We ran r2SCAN+rVV10 on Bi₂O₂(TeO₃) (space group Aem2) and found that its ρ_calc is 7.97 g/cm3, its energy above the convex hull of competing phases is -14 meV per atom and its cohesive energy is 4.06 eV/atom. As measured, it has a density of 7.78 g/cm³ (smirnite, specific gravity). When ZrFe3Ge2 (space group P63/mmc) is calculated with r2SCAN meta-GGA, the ρ_calc is 7.66 g/cm3, the energy above the convex hull of competing phases is 38 meV per atom, the cohesive energy is 4.88 eV/atom and the D(E_F) is 0.58 per eV per atom. When La3YO6 (space group R-3) is calculated with r2SCAN meta-GGA, the ρ_calc is 5.71 g/cm3, the energy above the convex hull of competing phases is 4 meV per atom and the cohesive energy is 7.02 eV/atom. When ilmenite-type magnesium metasilicate is calculated with r2SCAN meta-GGA, the ρ_calc is 3.81 g/cm3, the energy above the convex hull of competing phases is 109 meV per atom and the cohesive energy is 5.94 eV/atom. Experiment gives it a density of 3.81 g/cm³ (ilmenite). We ran r2SCAN meta-GGA on TiW₂Re (space group F4̄3m) and found that its ρ_calc is 16.20 g/cm3, its energy above the convex hull of competing phases is 36 meV per atom, its cohesive energy is 7.28 eV/atom and its D(E_F) is 0.43 per eV per atom. When Ca₆Zn₂O (space group P2₁/c) is calculated with r2SCAN meta-GGA, the ρ_calc is 2.61 g/cm3, the energy above the convex hull of competing phases is 64 meV per atom, the cohesive energy is 2.80 eV/atom and the D(E_F) is 0.67 per eV per atom. When CsSmSe2 (space group R-3m) is calculated with r2SCAN+rVV10, the ρ_calc is 5.52 g/cm3 and the energy above the convex hull of competing phases is -95 meV per atom. We ran r2SCAN meta-GGA on wurtz-stannite Ag₂HgGeS₄ (space group Pmn2₁) and found that its ρ_calc is 5.54 g/cm3, its energy above the convex hull of competing phases is -6 meV per atom and its cohesive energy is 3.02 eV/atom. In experiments on Ag2HgGeS4 (orthorhombic), the density is 5.629 g/cm³ (calculated from X-ray cell). We ran r2SCAN meta-GGA on La₂MgVO₆ (space group R3̄) and found that its ρ_calc is 6.27 g/cm3, its energy above the convex hull of competing phases is -16 meV per atom and its cohesive energy is 6.47 eV/atom. When Pr₃ScCo₈Sb₈ (space group P4/mmm) is calculated with r2SCAN meta-GGA, the ρ_calc is 8.03 g/cm3, the energy above the convex hull of competing phases is 217 meV per atom and the D(E_F) is 0.37 per eV per atom. When TlCu₂O₂ (space group Imma) is calculated with r2SCAN meta-GGA, the ρ_calc is 8.04 g/cm3, the energy above the convex hull of competing phases is -11 meV per atom and the cohesive energy is 3.78 eV/atom. When Re₃Fe₂Si₃ (space group P6₃/mcm) is calculated with r2SCAN meta-GGA, the ρ_calc is 12.65 g/cm3, the energy above the convex hull of competing phases is -24 meV per atom, the cohesive energy is 5.99 eV/atom and the D(E_F) is 0.47 per eV per atom.